We ran r2SCAN+rVV10 on the reaction [C4H10O3Si]H* + HfCp(NMe2)3 → [C4H10O3Si]Hf(C5H5)(NMe2)2* + HNMe2 (HfCp(NMe2)3 = (cyclopentadienyl)tris(dimethylamido)hafnium) at a full inhibitor layer of butyltrihydroxysilane (bound by Si(nBu)(OH)3 → SiC4H11O3* + ½ H2; 5.1 per nm²), less one molecule per cell, on clean (0001) facet of Ru (slab cell with a surface area of 1.57 nm²) (remark: not checked against measurements; an unconfirmed saddle; the reference layer relaxed to a lower form) and found that its E_TS − E(separated reactants) is 0.80 eV and its reaction barrier from the adsorbed state is 1.53 eV. When the reaction [C4H7O2]* + Hf(NMe2)4 → NMe2* + [C4H7O2]Hf(NMe2)3* (Hf(NMe2)4 = tetrakis(dimethylamido)hafnium) at a full inhibitor layer of butanoic acid (bound by nPrCOOH + OH* → C4H7O2* + H2O; 5.0 per nm²) on OH-terminated amorphous HfO2 (6.7 OH nm⁻²) (1.19 nm² slab cell, gas phase at 10 Pa) is calculated with transition-state theory on HSE06-D3(BJ)//r2SCAN+rVV10 (remark: not checked against measurements; from a constrained structure, not a true saddle; one patch of a glass that a learned potential made; with estimated vibrations), the Arrhenius activation energy of the reaction from the adsorbed state at 250 °C is 3.66 eV, the log10 of the first-order rate constant for reaction of the adsorbed species, in s⁻¹, at 250 °C is -27.7 and the log10 γ (γ = reaction probability per collision) at 250 °C is -41.0.